First-principles data

ZrHfS4 in P2/m | SCAN | theoretical band gap: 1.00 eV